* Sr2CaTeO6 [C2/m, monoclinic]: DFT-PBEsol calculated smallest direct gap 3.680 eV